Calculated properties

| Compound | System | Functional | Remark | log10 of the fraction of impinging molecules that react at 400 °C |
|---|---|---|---|---|
| clean (100)-oriented TiN surface | reaction [C6H6N]* + Si2Cl6 → Cl* + [C6H6N]Si(SiCl3)Cl2 at a full inhibitor layer of aniline (bound by aniline → C6H6N* + ½ H2; 4.5 per nm²), 10 Pa gas pressure, 1.78 nm² cell | transition-state theory on r2SCAN+rVV10 | not checked against measurements; a higher saddle may lie on the way; with estimated vibrations | -22.1 |